crystal  symmetry  functional  atomic volume [Å^3/atom]
HfGeN2O  Cc  MACE-MPA-0 (machine-learned potential)  17.1